DFT results

Formula & Symmetry & System & Method & Remark & Result \\
\hline
glassy Zr$_{2}$Al$_{2}$O$_{7}$ & - & reaction Zr-O + HBr → Zr-Br + H-O of one molecule with one Zr-O bond, one typical site with d(Zr–O) = 2.11 Å, CN(attacked Zr) = 7 O, CN(leaving O) = 1 Al + 2 Zr, angles at O = 107° and 115° to this bond & r2SCAN on r2SCAN+rVV10 geometries & the same calculation in r2SCAN+rVV10 missed its lab check on reaction energies; a learned potential made the glass; other bonds change too; the search is unsure in glasses with a metal; the molecule falls apart with no barrier; the attacked bond doesn't fully break & product-state energy with the free molecule plus empty glass as the zero of energy (negative = more stable) 3.33 eV \\
oxygen vacancy near the Al$_{2}$O$_{3}$/Ge(001) interface & - & 0.4 Å into the amorphous Al2O3 from interface 1, the upper (001) face of Ge against Al2O3, at a site bonded to 1 Al + 2 Ge, Fermi level at the VBM of Ge, against O2 molecules & HISS & one site in one model; includes a wider rearrangement of the stack; the carrier is trapped on other atoms nearby; its rebonding leaves an atom further out short of a bond; not checked against measurements & formation energy of the defect with charge q = -1 4.85 eV; formation energy of the defect with charge q = -2 5.64 eV \\
hydroxylated β-Ga2O3(010), with 5.8 terminal OH and 5.8 bridging OH per nm² & - & reacted atomic O (turned into HO2 (with OH from the slab, on Ga)), coverage 0.73 per nm² & r2SCAN on r2SCAN+rVV10 geometries & other products may be lower & vacuum-level shift upon adsorption (vs. the adsorbate-free surface) 0.00 eV \\
CuAu-I ordered InGaAs2 & P-4m2 & interstitial Pd, an ordered alloy, in the lowest form on its migration path & HSE06 & a rival form or path lies close; not checked against measurements & relaxation volume of the defect with charge 0 7.1 Å3 \\
amorphous In-Ga-Zn oxide (In:Ga:Zn = 5:1:6) & - & Zn atom (neighbours O at 1.91, 1.96, 1.98, 2.10 and 2.27 Å; nearest metal Zn at 2.83 Å; 2.67 Å from the defect) at interstitial H (charge +1; as a hydroxyl; nearest metals In at 2.6 Å, In at 2.6 Å, Zn at 2.7 Å, Zn at 2.7 Å and In at 3.0 Å) & LAK on r2SCAN geometries & such values missed their lab check; a learned potential made the glass & electric quadrupole interaction constant C_Q(⁶⁷Zn) 16.6 MHz; quadrupole asymmetry parameter η 0.35 \\
α-cristobalite SiO$_{2}$(101) with single silanols (one OH per surface Si) at 4.9 per nm² & - & reaction O-Mg(EtCp)* + O3 → O-Mg(EtCpO3)* (oxidant's insertion; following O-H* + Mg(EtCp)2 → O-Mg(EtCp)* + EtCpH; the grafted Mg is bonded to one O and one OH of the surface), in-plane supercell area 1.63 nm² & RPBE//r2SCAN+rVV10 & not checked against measurements; one determinant describes ozone poorly & activation barrier relative to the adsorbed state 0.74 eV; TS energy vs. separated reactants 0.68 eV; reverse activation energy 1.01 eV \\
AlAs & F-43m & S on As's site at the As core of the 30° Shockley partial, Burgers vector 1/6⟨112⟩, line along ⟨110⟩, glide plane (111), core structure: glide set, with its core atoms paired along the line, one defect per 16.1 Å of line & r2SCAN & - & d$_{NN}$(S), bulk, q = +1 2.47 Å; Löwdin partial charge of S in the bulk for the +1 charge state -0.24 e \\
reaction Rh(cod)(Cp)* + O* → Rh(cyclo[CH2CH2CHCHCH2CHCHCH])(Cp)* + OH* on Rh(111) precovered with 7.6 O per nm² & - & 1.57 nm² cell, cod: 1,5-cyclooctadiene & r2SCAN+rVV10//rev-vdW-DF2 & the same calculation in rev-vdW-DF2 missed its lab check on clean surfaces' barriers; the layer rearranges into a higher form than its reference, and a lower one may exist; the layer has a lower arrangement that the search missed; the search may have missed a lower arrangement of the layer; the slab's lower magnetic state isn't used & E$_{a}$ relative to separately adsorbed reactants 1.11 eV \\
the reaction H2* → 2 H* on Ir(211) precovered with 2.2 acac per nm² & - & 1.82 nm² cell, acac: acetylacetonate & harmonic transition-state theory on RPBE//rev-vdW-DF2 & it may split as it lands; the saddle is mainly another motion than the bond's breaking & log10 k$_{fwd}$ (s⁻¹) at 200 °C 7.9; log10 k$_{fwd}$ (s⁻¹) at 300 °C 8.5; log10 k$_{fwd}$ (s⁻¹) at 400 °C 9.0 \\
glassy Y$_{2}$O$_{3}$ & - & reaction Y-O + NH3 → Y-NH2 + H-O of one molecule with one Y-O bond, for one 2.21 Å Y–O linkage taken as typical, its attacked Y having 6 bonds to O and its outgoing O bridging 4 Y at 94°, 106° and 132° to the linkage & PBE0-D3(BJ) on r2SCAN+rVV10 geometries & a learned potential made the glass; the highest of 2 saddles; the attacked bond doesn't fully break & calculated Γ-point band gap of the cell at the transition state 5.55 eV \\
hexagonal gallium nitride & - & Cd–Cd complex (CdGa–CdGa), charge state -1, total spin 1/2, point group approx. Cs & DD-PBE0 on HSE06 geometries & - & spin population summed over all Cd atoms 0.06 electrons; spin population summed over all Ga atoms -0.01 electrons; spin population summed over all N atoms 0.95 electrons \\
HCl-mediated In–O bond scission in [In(OH)$_{3}$–OSi(OH)$_{3}$]⁻ (In silicate cluster model) in water & - & 3 extra explicit H2O, [preassociated etchant] = 1 M, via initial coordination of the entering group to the metal & ωB97M-V/SMD//B3LYP-D4 & this method missed its lab check; the change with temperature is unreliable; the metal has fewer neighbors than in many solids, so may react far more easily than its film; the metal may hold too few waters; ωB97M-V's barriers on metals are below measured ones; forms with a further bridge, which can be much lower, were left out & Gibbs free energy barrier at 80 °C (largest rise from the reactants or any preceding minimum) 26.9 kJ/mol; log10 of the per-bond transition state theory rate in s⁻¹ at 80 °C with 1 M preformed etchant complex 8.9 \\